compound	symmetry	case	functional	remark	result
Sr3LaY3O9	R3	on the lattice of Ba3LaY3O9	r2SCAN+D3(BJ)-ATM	-	relative permittivity εr (electronic contribution, averaged over directions) 3.668; mean long-wavelength refractive index 1.915; optical birefringence (extraordinary minus ordinary) 0.015
CsK2P	Fm-3m	-	DFT-PBEsol	doubtful	relative permittivity εr (electronic contribution, averaged over directions) 7.067; mean long-wavelength refractive index 2.659